Computed values

compound  symmetry  case  method  remark  result
Hf₂WSi₂(1 0 0) surface  P4/mbm, no. 127  slab thickness = 9.9 Å  HSE  -  theoretical band gap 0.00 eV
LaBi₃In₄O₁₂  Pm, no. 6  -  r²SCAN-L  doubtful: it includes the strain energy of another functional's geometry  E_f -1.84 eV atom⁻¹
ScPdCuSn  F-43m  -  BLYP  doubtful: it includes the strain energy of another functional's geometry  E_f -0.48 eV atom⁻¹
HgInPSe  R3m, no. 160  -  HSE  -  theoretical largest gap near EF 0.594 eV; theoretical energy gap between occupied and unoccupied states 0.594 eV
Ba₂UCoO₆  Fm3̄m, no. 225  -  HSEsol  -  largest local magnetic moment (spin contribution) 2.635 Bohr magnetons
ZrAl2Si  I4/mmm  (100) surface, 3.8 Å film  MS-PBEl  -  theoretical band gap 0.00 eV
PdCu4  C2/m  neutral B interstitial, 30-atom cell, Pd-rich  SevenNet-l3i5 (machine-learned potential)  -  defect formation energy 1.07 eV
MgLa₂Zn(1 1 0) surface  P4/mmm, no. 123  slab thickness = 8.0 Å  GGA-PBEsol  -  work function Φ 3.22 eV
Mg₃MnO₄(1 0 0) surface  I4/mmm, no. 139  slab thickness = 8.5 Å  GGA-PBEsol  not the ground state  electron affinity (EA) 1.86 eV
In2B2As3Sb  P1  -  OFR2  -  theoretical band gap 0.00 eV
BaMg₂FeH₈  P3̄m1, no. 164  -  LDA  -  average volume per atom 9.7 Å³ per atom
FeIr2  C2/m  (100) surface, 9.3 Å film  GGA-PBEsol  not the ground state  mean NN distance 2.521 Å; slab thickness d between the centres of the outermost atoms 7.954 Å; shortest interatomic distance 2.501 Å
Rb₂K₂HgP₂  R3̄m, no. 166  In_Hg, site fraction 1/4  Hartree-Fock  doubtful  net spin magnetic moment per cell 1 Bohr magnetons
Sc₂InAl₂N₅(0 1 0) surface  Imm2, no. 44  slab thickness = 6.6 Å  HSE12  -  theoretical band gap 3.09 eV
Mg₂CdSe₃  Cc, no. 9  As_Se (site 3 of 3), As doping level: 5.56%  optB88-vdW  -  theoretical largest gap near EF 1.151 eV; theoretical energy gap between occupied and unoccupied states 0.042 eV
MnAu₄Al₂  I4/mmm, no. 139  Cu_Mn, site fraction 1/4  HSE  -  average DOS within approximately ±0.4 eV of the Fermi level 0.266 states/eV per atom; spin polarization ratio near the Fermi energy 0.51 %; net spin magnetic moment per cell 4.123 Bohr magnetons; largest local magnetic moment (spin contribution) 4.229 Bohr magnetons
ZrPd₂In  P4/mmm, no. 123  -  GGA-PBEsol  -  average DOS within approximately ±0.2 eV of the Fermi level 0.621 states/eV per atom; average vF 3.564 10⁵ m/s
NiAu(0 0 1) surface  P4/nmm, no. 129  slab thickness = 13.9 Å  r²SCAN  -  work function Φ 4.92 eV
Cd₄GeSiO₈  P2/m, no. 10  Geᵢ⁰, vs. pure elements, 28 atoms/cell  GGA-PBEsol  -  defect formation energy 4.97 eV
LiLa2ReO6  P21/c  (010) surface, 8.5 Å film  GGA-PBEsol  -  electron affinity (EA) 4.23 eV
Be₂SeTe  I4̄2d, no. 122  -  r²SCAN  -  E_f -0.68 eV atom⁻¹
FeIr₃  Pm3̄m, no. 221  Ru_Fe, site fraction 1/8  TM  -  average DOS within approximately ±0.4 eV of the Fermi level 1.073 states/eV per atom; spin polarization ratio near the Fermi energy 18.50 %; net spin magnetic moment per cell 23.3 Bohr magnetons; largest local magnetic moment (spin contribution) 2.969 Bohr magnetons
BaSr₂Zn  C2/m, no. 12  Cd_Zn, site fraction 1/8  HSE  -  average DOS within approximately ±0.4 eV of the Fermi level 0.874 states/eV per atom
Pt₃GeBi₅(101̄0) surface  P31m, no. 157  slab thickness = 17.1 Å  r²SCAN  -  work function Φ 4.18 eV
MnNb2S6  C2/m  sheet, 2 layers  LDA  not the ground state  work function Φ 5.89 eV
Sn₂Si₉C  P3m1, no. 156  Ga_Si (site 6 of 9), site fraction 1/27  r²SCAN  -  substitution energy E_sub -0.02 eV
Zr₄SeS₇  R3m, no. 160  -  PET-OMAD-S (machine-learned potential)  -  shear modulus (VRH average) 26.89 GPa; VRH-averaged elastic modulus E 66.31 GPa; Γ-point frequency of the computational cell's topmost phonon branch 325.1 cm^-1; mixing enthalpy with respect to Fd3̄m ZrS₂ and Fd3̄m ZrSe₂ -0.667 meV per atom; Poisson's ratio from the Hill-averaged bulk and shear moduli 0.233; speed of sound (longitudinal, polycrystalline) 4.366 km/s
Mo₃W₅Cr  Imm2, no. 44  -  GGA-PBEsol  -  average DOS within approximately ±0.4 eV of the Fermi level 0.585 states/eV per atom; mixing enthalpy with respect to I4/mmm Mo₈Cr and I4/mmm W₈Cr -5.276 meV per atom
ScIn2GaN4  R3m  Cd substituting for In (site 2 of 2), 1 in 8  TM  doubtful: it includes the strain energy of another functional's geometry  substitution energy E_sub 1.73 eV
CaSb  P63/mmc  (11-20) surface, 14.2 Å film  GGA-PBEsol  -  theoretical band gap 0.00 eV
orthorhombic NiSe₂(0 0 1) surface  -  slab thickness = 9.1 Å  vdW-DF-cx  -  work function Φ 5.00 eV
IrPt₂CuAl₈  C222, no. 21  V_Al⁰ (next to 11 Al, 1 Cu, 1 Ir and 2 Pt), 36-atom supercell  HSE  -  average DOS within approximately ±0.4 eV of the Fermi level 0.307 states/eV per atom